First-principles data

We ran PBEsol on cubic Sn4In4Au3Ag in P-43m and found that its formation enthalpy is -0.17 eV/atom. When pyrite-type RuS2 is calculated with revTPSS (remark: doubtful: it includes the strain energy of another functional's geometry), the formation enthalpy is -0.53 eV/atom. Measurements on RuS2 (Pa-3) find a formation enthalpy of -47 kcal/mol (298 K). We ran r²SCAN on monoclinic Mo2TaSi6 in C2/m and found that its formation enthalpy is -0.41 eV/atom. We ran PBEsol on monoclinic WNbHf2C4 in C2/m and found that its formation enthalpy is -0.68 eV/atom.